ordered In₀.₄Al₀.₆P₀.₂As₀.₈ in I4̄m2, neutral native arsenic interstitial (Asᵢ), 30-atom cell, from the pure elements by PET-OMat-S (machine-learned potential) => formation energy E_f 2.5 eV
LaYPd2 in P4/mmm, neutral H interstitial, 32-atom cell, from the pure elements by HSE06 (remark: doubtful: it includes the strain energy of another functional's geometry) => formation energy E_f -0.4 eV